Calculated properties

Formula  Theory  Remark  Calculated in-gap extent of unoccupied surface states below the bulk CBM [eV]  Calculated intrusion of filled surface bands into the bulk gap [eV]  Calculated part of the energy gap Eg taken up by surface states [eV]
WZ gallium arsenide  a search for surface states (r2SCAN)  may differ on a face or cut of like energy  0.00  0.00  0.00